Computed values

* Pt₃STe₃Se₂ (R3): SCAN+rVV10 mean atomic volume 21.8 A^3/atom